Simulation summary

crystal & symmetry & system & theory & remark & result \\
\hline
U2Co2Al & P4/mbm & Mn substituting for Co, 1 in 12 & DFT (LDA) & - & DOS near E_F (about ±0.4 eV) 1.952 states/eV per atom \\
RuAl2 intermetallic & I4/mmm, no. 139 & - & DFT-r2SCAN & - & volume per atom 13.7 A^3/atom \\
InGa2Sn intermetallic & P4/nmm, no. 129 & - & r2SCAN-L & - & calculated electronic band gap 0.00 eV \\
scandium gallium nitride (Sc3GaN4) & C2/m, no. 12 & (0 1 0)-oriented surface, 6.2 Å film & PET-MAD-S 1.6 (machine-learned potential) & - & surface energy σ 2.46 J m⁻² \\
potassium sodium iodide (K3Na2I5) & Immm, no. 71 & (0 1 0)-oriented surface, 13.7 Å film & DFT-HSE06 & - & surface energy σ 0.08 J m⁻² \\
copper chromium sulfide (Cu2CrS4) & - & two-dimensional structure & DFT-HSE06 & - & valence band maximum below the vacuum level 5.97 eV \\
Fe3B2 & P4/mbm & - & DFT-r2SCAN & - & DOS near E_F (about ±0.4 eV) 0.396 states/eV per atom; electron spin polarization in an energy window around E_F -29.39 %; largest single-site spin moment (m_max) 2.732 μ_B \\
Ti2FeIr2CuAl2 & P-4m2, no. 115 & point defect Fe_{Al}×, 32-atom cell & DFT-r2SCAN & - & average outward displacement of the defect's nearest neighbors -0.014 Å; largest displacement of a host atom 0.064 Å \\
SrAu2ZnSn intermetallic & I-4m2, no. 119 & (1 0 0)-oriented surface, 6.6 Å film & r2SCAN+SOC & doubtful: it includes the strain energy of another functional's geometry & surface energy σ 0.83 J m⁻² \\
BSe & R-3m, no. 166 & two-dimensional structure, 1 layer & r2SCAN+D3(BJ) & - & cleavage energy 0.29 J m⁻² \\
B4N3P & Amm2, no. 38 & point defect Si_{P}, 1 in 8 & DFT-r2SCAN & - & calculated HOMO-LUMO gap 0.000 eV \\
platinum antimonide (Pt8Sb) & C2/m, no. 12 & - & DFT (LDA) & - & calculated electronic band gap 0.00 eV \\